| compound | symmetry | system | lab value | theory | remark | formation energy from the elements [eV/atom] |
|---|---|---|---|---|---|---|
| Mo3ReSe8 | Imm2, #44 | - | - | r²SCAN+rVV10 | - | -0.60 |
| NiTi | P4/mmm | - | NiTi (B2, Pm-3m): formation enthalpy -67.7 kJ/mol (298.15 K, calorimetry) | r²SCAN | - | -0.31 |
| Re3S5Se | - | sheet | - | PW91 | doubtful: it includes the strain energy of another functional's geometry | -0.30 |
| LaAsTe3 | P21/m, #11 | - | - | LDA | - | -0.73 |
| W2MoO9 | Cmmm | - | - | PBE | - | -2.11 |
| In2Ni3S2 shandite | - | - | - | PBE | - | -0.41 |
| MoNbN2 | P-3m1, #164 | - | - | PBEsol | - | -0.90 |
| AuCu2Sn | Amm2 | - | - | PW91 | - | 0.04 |